DFT results

At the r²SCAN+rVV10 level, the etch step *Ga + *OH + HF(g) + NH3(g) → *Ga-F + H2O(g) + NH3(g) (HF turning OH into H2O, with NH3 as the proton's relay) on hydroxylated β-Ga<sub>2</sub>O<sub>3</sub>(010) with 5.8 μ1-OH and 5.8 μ-OH per nm² (1.37 nm² supercell) shows a change in the cell's outward dipole (after the step, with any gaseous product gone, from the surface before the step) of -0.30 e Å.
At the r²SCAN with a full core hole level, an O atom (neighbours Zn at 2.01 Å (which has 4 O), Zn at 2.02 Å (4 O), In at 2.17 Å (5 O), In at 2.36 Å (5 O); 2.58 Å from the defect) at an O vacancy (charge +2; the missing O was bonded to 2 In and 2 Zn; nearest metals In at 2.4 Å, In at 2.5 Å, Zn at 2.5 Å, Zn at 2.9 Å and Zn at 2.9 Å) in a-In-Zn-O (cation ratio In:Zn = 1:3) (1 eV broadening, energies calibrated against the measured ZnO peak) (remark: such values missed their lab check; a learned potential made the glass) shows an onset of the O K-edge absorption (where the cross-section reaches 0.25 Mb) of 531.53 eV, a centroid of the O K-edge absorption (over 528 to 548 eV) of 538.03 eV, a peak energy of the O K-edge absorption (1st of 3 peaks) of 534.3 eV, a peak energy of the O K-edge absorption (2nd of 3 peaks) of 537.3 eV and a peak energy of the O K-edge absorption (3rd of 3 peaks) of 544.2 eV.
According to r²SCAN+rVV10, a shorted capacitor of polar (Pca21) Hf0.5Zr0.5O2 (001) between O-ended RuO2(100) electrodes (8 cation planes thick, ordered alloy, rutile RuO2 strained to fit the film, abrupt single-domain model, polarization counted from cubic fluorite, with 1/2 O added for each outermost cation at its top interface, polarized toward the top interface) (remark: the same calculation in HSE06 missed its lab check) has an electron barrier (interface that the polarization points away from) of 3.64 eV, an electron barrier (interface that the polarization points toward) of 4.09 eV, a hole barrier (interface that the polarization points away from) of 1.01 eV and a hole barrier (interface that the polarization points toward) of 0.56 eV.
At the r²SCAN+rVV10//rev-vdW-DF2 level, the bond scission of adsorbed SiClN(CH<sub>3</sub>)<sub>2</sub> that gives N(CH<sub>3</sub>)<sub>2</sub>* and SiCl* on the Si-terminated (110) surface of Mo<sub>5</sub>Si<sub>3</sub> (remark: the same calculation in rev-vdW-DF2 missed its lab check) shows an activation barrier from the adsorbed reactant of 1.01 eV.
According to r²SCAN+rVV10 on rescaled rev-vdW-DF2 geometries, Sn on one N site 4.3 Å below the TiN(100) surface (remark: the same calculation in rev-vdW-DF2 missed its lab check on pure metals) has a substitution energy (Sn taken from solid α-Sn, N returned to gaseous NH3 minus 3/2 H2) of 11.42 eV.
At the rev-vdW-DF2//r²SCAN+rVV10 level, HCOOH on GaN(0001) with 75% of top Ga sites capped by NH<sub>2</sub> and 25% by NH<sub>3</sub> (undissociated, 0.95 molecules/nm²) (remark: not checked against measurements; the slab has an unscreened polarization field; at best metastable, as a reacted form is lower in r2SCAN+rVV10) shows an adsorption energy (negative if bound) of -0.55 eV.
According to ωB97M-V//ωB97X-D3(BJ), the gas-phase dissociative electron attachment e⁻ + Sc(OH)(OiPr)2 → Sc(OiPr)2⁻ + OH (remark: not checked against measurements) has a thermochemical threshold energy at 0 K of 4.70 eV.
At the r²SCAN on HSE06 geometries level, Au on a lattice site paired with a Cr interstitial in Si (-1 charge state, spin-2, near-Cs symmetry) (remark: sensitive to the k-mesh) shows a net spin on all the Au atoms of -0.10 electrons, a net spin on all the Cr atoms of 3.45 electrons and a net spin on all the Si atoms of 0.65 electrons.
At the DFT-HSE06 level, Si on Ga's site next to interstitial F in InGaZnO4 in P2/m (with its cations ordered, net spin 2 μB at charge +2 and 1 μB at charge +1) (remark: the same atoms are lower as another defect; the pair isn't bound at some charges) shows a mass-weighted displacement ΔQ between the charge states (+2/+1) of 3.32 amu^½ Å and a largest displacement of an atom between the charge states (+2/+1) of 0.23 Å.
At the r²SCAN ΔSCF on r²SCAN+rVV10 geometries level, a surface Ru atom (bonded to 6 Al and 4 Ru, and to 2 C of the adsorbate; 0.2 Å above the adsorbate-free surface's top heavy atom; one of 2 alike) beside intact adsorbed RuCp2 on bare RuAl(110) (coverage 1.00 per nm²) (remark: its lab check passed, but had no case like this; partly dissociated, with a bond stretched by over 18%; its calibration, in a metal, may not carry over; at best metastable, as a reacted form is lower) shows a core-level Ru 3d5/2 binding energy (from the Fermi level, calibrated to one measured line) of 278.97 eV.
At the LDA + Kubo-Greenwood on PBEsol geometries level, random substitution of iridium by platinum in Ir in Fm-3m (25.0 defects per 100 lattice sites, static lattice, directionally averaged) (remark: spin-orbit coupling, which is left out, would probably raise it) shows a residual resistivity of 12.7 μΩ cm and a residual resistivity per defect concentration of 0.51 μΩ cm per % of sites.
At the ωB97M-V/SMD//B3LYP-D4 level, Si-Si scission by OH⁻(aq) (Si model cluster: SiH<sub>2</sub>(SiH<sub>3</sub>)-SiH<sub>3</sub>) (1 M etchant, 2 more waters treated explicitly, associative channel) (remark: this method missed its lab check) shows a gas-phase electronic part of the Gibbs energy barrier at 25 °C of -110.7 kJ/mol, a continuum solvation part of the Gibbs energy barrier at 25 °C of 99.4 kJ/mol, a zero-point part of the Gibbs energy barrier at 25 °C of 6.4 kJ/mol, a thermal enthalpy part of the Gibbs energy barrier at 25 °C of 2.6 kJ/mol and an entropic (-TΔS) part of the Gibbs energy barrier at 25 °C of 40.7 kJ/mol.